Calculated properties

DFT-PBEsol predicts that hexagonal Hg3Pt2Sr (space group P6/mmm, No. 191) (+1.12% shear strain between [0001] and [11-20]) has a density of states N(E) averaged over approximately EF ± 0.2 eV of 0.408 states/eV per atom, a ΔE vs. the undeformed cell of 0.328 meV per atom and a τ_shear of 0.422 GPa.

SevenNet-0 (machine-learned potential) predicts that orthorhombic Sc2CsF7 (space group Cmmm, No. 65) has a ΔHf of -3.7 eV/atom.

optB88-vdW predicts that D022 Ni3V (space group I4/mmm, No. 139) (+2.25% shear strain between [100] and [001]) has a density of states N(E) averaged over approximately EF ± 0.2 eV of 0.684 states/eV per atom, an average vF of 2.692 10⁵ m/s, a ΔE vs. the undeformed cell of 2.043 meV per atom and a τ_shear of 2.784 GPa.

hybrid DFT (HSE06) gives rhombohedral AlLuY2O6 (space group R-3, No. 148) (+1% biaxial strain in the (10-10) plane) a calculated E_gap of 5.8 eV.

EAM (force field) gives monoclinic AgAu2Cu2 (space group C2/c, No. 15) (+1.5% biaxial strain in the (001) plane, other dimensions held) (remark: without LO-TO splitting) a top zone-centre optical mode of 188 cm-1.

DFT-PBEsol predicts that cubic Rh7V (space group Fm-3m, No. 225) has a lowest q = 0 optical phonon frequency ν_opt (minus sign if imaginary) of 101.8 cm-1.

hybrid DFT (HSE06) gives trigonal Al2AsSb (space group P3m1, No. 156) (+1% biaxial strain in the (0001) plane, other dimensions held) a calculated E_gap of 0.9 eV.

DFT-PBEsol predicts that triclinic GaAg2BSe3S (space group P1, No. 1) (remark: doubtful) has a static dielectric constant κ of 12.

hybrid DFT (HSE06) predicts that Nb3Rh (space group Pm-3n) (remark: doubtful: it includes the strain energy of another functional's geometry) has a ΔHf of -0.4 eV/atom.

DFT-PBEsol gives rhombohedral GaAl6P3As4 (space group R3m, No. 160) a ΔHf of -0.5 eV/atom.

PET-OMat-S (machine-learned potential) predicts that cubic BiSnCu (space group F-43m, No. 216) (remark: without LO-TO splitting) has a top zone-centre optical mode of 101 cm-1.

PET-OMat-S (machine-learned potential) predicts that ZnMnSn (space group P4/nmm) (on the lattice of MgMnSn) has a lowest q = 0 optical phonon frequency ν_opt (minus sign if imaginary) of 65.76 cm-1.

DFT (r2SCAN) gives AlBN2 (space group P-4m2) (+0.75% biaxial strain in the (110) plane) a ΔE vs. the undeformed cell of 1.250 meV per atom and an average in-plane normal stress (+ tensile, − compressive) of 3.572 GPa.

DFT (r2SCAN) gives CdHfO3 (space group R-3) (remark: without LO-TO splitting) a top zone-centre optical mode of 655 cm-1.

r²SCAN+D3(BJ) predicts that 1T-VSe2 (-2% uniaxial strain along [0001]) has a lowest q = 0 optical phonon frequency ν_opt (minus sign if imaginary) of 126.2 cm-1.

r²SCAN+D3(BJ) predicts that orthorhombic SiTe2 (space group Ibam, No. 72) has a V/N of 35 Å3/atom.

DFT-PBEsol predicts that tetragonal InNaGeO4 (space group I-4, No. 82) has a calculated E_gap of 2.6 eV.

DFT (LDA) gives B2 MnNi (+3% uniaxial strain along [111]) a lowest q = 0 optical phonon frequency ν_opt (minus sign if imaginary) of 235.0 cm-1.

DFT-PBEsol predicts that rhombohedral NaSbTe2 (space group R3m, No. 160) has a lowest q = 0 optical phonon frequency ν_opt (minus sign if imaginary) of 83.81 cm-1.

DFT-PBEsol predicts that tetragonal In5AgCa (space group P4/mmm, No. 123) has a density of states N(E) averaged over approximately EF ± 0.2 eV of 0.403 states/eV per atom.

MACE-MPA-0 (machine-learned potential) gives hexagonal Ta4Sr2CaBa5O18 (space group P-6, No. 174) a ΔHf of -3.1 eV/atom.

AM05+SOC gives monoclinic Pt3Rh6MoCr2 (space group C2/m, No. 12) a net magnetic moment μ of 0.4 μB per atom.

hybrid DFT (HSE06) predicts that cubic Cu3Cr (space group Pm-3m, No. 221) (remark: not the ground state) has a ΔHf of 0.1 eV/atom.

SevenNet-0 (machine-learned potential) predicts that trigonal Hf3Fe2MnSb6 (space group P-31m, No. 162) (remark: doubtful: it relaxed to a cell whose proportions differ from the given one's by over 8%) has a Hill shear modulus of 24.45 GPa, a Young's modulus (Voigt–Reuss–Hill average) of 60.88 GPa, an ω_max(Γ) of the simulation cell of 197.1 cm-1, a mixing enthalpy with respect to P-3m1 MnHfSb2 and P-3m1 FeHfSb2 of 27.33 meV per atom, a Poisson's ratio from the Hill-averaged bulk and shear moduli of 0.245 and a longitudinal sound speed in the polycrystalline material of 2.790 km s⁻¹.